Computed values

r²SCAN with a full core hole predicts that a random O atom in amorphous mixed oxide of indium, gallium and zinc in the atomic proportions 1:2:1 (pristine structure) (remark: such values missed their lab check; a learned potential made the glass) has an O K-edge absorption centroid (528–548 eV, 1 eV broadening, calibrated to the measured ZnO peak, maximum over 32 sites) of 539.09 eV, a 1-standard-deviation spread in the center of gravity of the O K-edge absorption spectrum over 32 sites of 0.29 eV, a center of gravity of the O K-edge absorption between 528 and 548 eV, averaged over the 3 sites with 2 Ga and 1 Zn nearest neighbors (1 eV broadening, calibrated against the experimental ZnO peak) of 538.65 eV, a center of gravity of the O K-edge absorption between 528 and 548 eV, averaged over the 4 sites with 2 In and 1 Ga nearest neighbors (1 eV broadening, calibrated against the experimental ZnO peak) of 538.47 eV, a centre of gravity of the oxygen K-edge absorption spectrum over 528–548 eV, with 1 eV broadening and calibration to the measured peak of ZnO, averaged across the 4 sites with 2 In, 1 Ga and 1 Zn as bonded neighbours of 538.68 eV and a center of gravity of the O K-edge absorption between 528 and 548 eV, averaged over the 5 sites with 1 In and 2 Ga nearest neighbors (1 eV broadening, calibrated against the experimental ZnO peak) of 538.47 eV.
LAK with a full core hole on r²SCAN geometries gives the O atom (of those within 4 Å) whose 1s level changes most at an O vacancy (charge 0) in amorphous In-Ga-Zn oxide (In:Ga:Zn = 1:1:2) (remark: such values missed their lab check; a learned potential made the glass; some sites may ionize in a larger cell; some sites aren't minima in HSE06; some sites include a lasting rearrangement of the glass) an O K-edge absorption centroid (528–548 eV, 1 eV broadening, calibrated to the measured ZnO peak, maximum over 16 sites) of 538.80 eV, a 1-standard-deviation spread in the center of gravity of the O K-edge absorption spectrum over 16 sites of 0.21 eV, an O K-edge XANES onset energy shift with respect to the same atom in the defect-free host, 16-site average of -0.13 eV, a defect-induced shift of the O K-edge XAS onset for the same atom (lowest of 16 sites) of -0.78 eV, a chemical shift of the O K absorption edge onset relative to the same atom with no defect (top of the range over 16 sites) of 0.71 eV and a standard deviation (1σ) of the O K-edge absorption onset shift over 16 sites of 0.44 eV.